DFT results

Formula; Symmetry; System; Functional; Remark; Result
orthorhombic TaIr; Pmma; -; LDA; -; electronic DOS in a window of about ±0.4 eV centered on the Fermi energy 0.775 states/eV per atom
tetragonal Y2Cu4AlGe3; P-4m2; Zn_Al, 1 in 4; vdW-DF; -; electronic DOS in a window of about ±0.4 eV centered on the Fermi energy 0.334 states/eV per atom
rhombohedral LiSr3NbO6; R-3c; Pt_Li, 1 in 4; r2SCAN; -; ΔE_sub 4.47 eV
TiNbWAl; F-43m; neutral W-on-Ti antisite, 32-atom cell, from the pure elements; TPSS; doubtful: it includes the strain energy of another functional's geometry; ΔE_f 1.34 eV